DFT results

LaHfOxNy glass (La:Hf = 70:30, O:N = 90:10) by r²SCAN+rVV10 (remark: a learned potential made the glass) → mass density (ρ) 7.112 g cm⁻³, Young modulus 85.3 GPa, mean number of nearest neighbours around a cation 6.28, average bond length 2.369 Å, formation energy per atom -3.49 eV per atom
Nb0.37La0.32Zr0.31O2.025 glass by r²SCAN (remark: a learned potential made the glass) → low-frequency dielectric constant 22.4